Formula  Symmetry  System  Method  Result
AgSbF$_{4}$  P4/mmm, No. 123  -  TASK  computed min. direct gap 3.442 eV
NaHgF$_{3}$  R3c, No. 161  -  LDA (VWN)  computed min. direct gap 1.361 eV
LaCuCdAs2  P3m1  -  hybrid DFT (HSE06)  computed min. direct gap 1.286 eV; reciprocal of the direction-averaged inverse hole effective mass 0.192 m_e; Hill-averaged shear modulus G$_{H}$ 28.19 GPa; Young's modulus (Voigt–Reuss–Hill average) 73.08 GPa; elastic modulus C$_{11}$ 138.2 GPa; elastic modulus C$_{12}$ 35.57 GPa
Pb$_{3}$Zn$_{2}$Sn$_{3}$S$_{8}$  Cm, No. 8  in the Pb$_{3}$Cd$_{2}$Sn$_{3}$S$_{8}$ lattice  hybrid DFT (HSE06)  computed min. direct gap 1.064 eV
CdAs2  I4122  +2% biaxial strain in the (110) plane  hybrid DFT (HSE06)  computed min. direct gap 1.433 eV; median of the optical transition energies 3.775 eV; ΔE vs. the undeformed cell 5.813 meV/atom; average in-plane stress (tensile positive) 1.905 GPa
LaSeH  P-6m2  -  evGW0@PBEsol  computed min. direct gap 3.661 eV
LuGaO3  C2/m  -  HSE06@PBE  computed min. direct gap 5.100 eV
Te$_{4}$As$_{3}$PO$_{2}$  Cm, No. 8  -  r²SCAN-L  computed min. direct gap 0.440 eV